Crystal	Space group	Theory	Result
Ba2CuHg	R3m	r²SCAN	calculated density 5.50 g/cc; signed distance to the hull of all other phases (positive above) 77 meV atom⁻¹; E_coh 2.36 eV atom⁻¹; Fermi-level density of states 0.97 per eV per atom
CsPd5BiS2	No. 123	r²SCAN+rVV10	atomic volume 20.3 Å³ per atom
CuNbO3	R3c	r²SCAN	εs 190.5
InTeBr	No. 14	optB86b-vdW	magnetization M 0.00 Bohr magnetons per atom